* reaction CoOCl2(g) + e⁻ → CoOCl⁻(g) + Cl(g): CCSD(T)//ωB97X-D3(BJ) (remark: not checked against measurements; some of this molecule's thresholds have a large triples correction) thermochemical threshold energy at 0 K -0.94 eV